Compound, Symmetry, Case, Method, Frequency below which heat is carried (50%) [cm-1], Frequency below which heat is carried (90%) [cm-1]
La3TaO7, "P-1, no. 2", calculated at 300 K, r²SCAN, 54, 158
CdGaSbS, "R3m, no. 160", calculated at 300 K, r2SCAN+rVV10, 35, 77
Ga2Se2S, "Imm2, no. 44", calculated at 600 K, r2SCAN+rVV10, 50, 97
AlSiO3, "P-31m, no. 162", calculated at 300 K, r²SCAN, 114, 309
BaCo2Sn2O7, "C2/m, no. 12", calculated at 300 K, r2SCAN+U, 64, 262
Cu3(SeO3)2Br2, C2/m, at 300 K, r2SCAN+rVV10, 39, 161
Hg2Mo2O7, "P-1, no. 2", calculated at 600 K, r²SCAN, 50, 697
CuAl2-type FeSn2, -, calculated at 300 K, r²SCAN, 53, 139
Sr4Mn3O10, Cmce, at 600 K, r2SCAN+U, 86, 539
Ba2CaGa2P4, "C2/m, no. 12", calculated at 600 K, r2SCAN+rVV10, 47, 140
FeSc2SnO6, P1, at 600 K, r2SCAN+U, 70, 197
CuInW2O8, C2/c, at 600 K, r²SCAN, 56, 363